Simulation summary

When MgLu2Ge2 [P4/mbm] is calculated with r²SCAN+SOC (remark: doubtful: it includes the strain energy of another functional's geometry), the ΔHf is -0.80 eV per atom. When TaNb4Si3 [I4/mcm] is calculated with PBEsol, the ΔHf is -0.70 eV per atom. When Zn4Hf3SnO12 [P-1] is calculated with PBEsol, the ΔHf is -2.41 eV per atom. When Ti3WAl2C2 [P3m1] is calculated with MS-B86bl (remark: doubtful: it includes the strain energy of another functional's geometry), the ΔHf is -0.61 eV per atom. When the hafnium ruthenium antimonide HfRuSb [F-43m, #216] is calculated with TM (remark: doubtful: it includes the strain energy of another functional's geometry), the ΔHf is -0.52 eV per atom. When the scandium platinum telluride Sc6PtTe2 [P-62m, #189] is calculated with r²SCAN+SOC (remark: doubtful: it includes the strain energy of another functional's geometry), the ΔHf is -0.98 eV per atom. When the scandium tantalum boride Sc2TaB2 [C2/c, #15] is calculated with rev-vdW-DF2 (remark: doubtful: it includes the strain energy of another functional's geometry), the ΔHf is -0.24 eV per atom. When AcScTeO6 [P312] is calculated with HSE06, the ΔHf is -2.60 eV per atom. When HfZrAg intermetallic [I4mm, #107] is calculated with HSE06 (remark: doubtful: it includes the strain energy of another functional's geometry), the ΔHf is -0.11 eV per atom. We ran rVV10 on the zirconium tin sulfide ZrSnS4 [P21/m, #11] and found that its ΔHf is -1.07 eV per atom. When the sodium indium bismuth iodide NaIn2BiI6 [R3, #146] is calculated with N12 (remark: doubtful: it includes the strain energy of another functional's geometry), the ΔHf is -0.57 eV per atom. When La5AuSn2 intermetallic [Pbam, #55] is calculated with WC (remark: doubtful: it includes the strain energy of another functional's geometry), the ΔHf is -0.64 eV per atom. We ran SevenNet-l3i5+D3(BJ) (machine-learned potential) on La2OSe2 [Cmcm] and found that its ΔHf is -2.49 eV per atom. We ran r2SCAN on the yttrium aluminum sulfide Y2Al3S6 [C2, #5] and found that its ΔHf is -1.40 eV per atom. Experiment gives Cr0.4Al0.6 (alloy) a formation enthalpy of -3.6 kcal/mol. We ran r²SCAN-L on Cr2Al3 intermetallic [P4132, #213] (remark: doubtful: it includes the strain energy of another functional's geometry) and found that its ΔHf is -0.12 eV per atom. We ran PBEsol on the yttrium platinum aluminum silicide Y3PtAl3Si2 [P-62m, #189] and found that its ΔHf is -0.93 eV per atom. When the iron aluminum silicide Fe5Al4Si [P4/mmm, #123] is calculated with HSE06 (remark: doubtful: it includes the strain energy of another functional's geometry), the ΔHf is 0.05 eV per atom. When the vanadium molybdenum oxide V2MoO6 [P42/mnm, #136] is calculated with HSE06 (remark: doubtful: it includes the strain energy of another functional's geometry), the ΔHf is -2.14 eV per atom. When the strontium cadmium bismuth antimonide Sr4Cd2Bi3Sb [Cm, #8] is calculated with PBEsol, the ΔHf is -0.77 eV per atom. We ran MACE-MPA-0 (machine-learned potential) on Hf3Cd2HgGa6 intermetallic [C2/m, #12] and found that its ΔHf is -0.26 eV per atom. When the cobalt nickel arsenide CoNiAs [F-43m, #216] is calculated with PET-OMat-S (machine-learned potential), the ΔHf is -0.17 eV per atom. As measured, Tb2O3 (cubic, Ia-3) has a formation enthalpy of -1865.2 kJ/mol, or -3.8663 eV/atom (298 K). When terbium(III) oxide [P-3m1, #164] is calculated with SevenNet-0 (machine-learned potential), the ΔHf is -3.55 eV per atom. When the cobalt nickel boride CoNiB2 [C2/m, #12] is calculated with PET-OMat-S (machine-learned potential), the ΔHf is -0.30 eV per atom. We ran LDA on Ba4Mg3Cd intermetallic [Im-3m, #229] (remark: doubtful: it includes the strain energy of another functional's geometry) and found that its ΔHf is -0.13 eV per atom.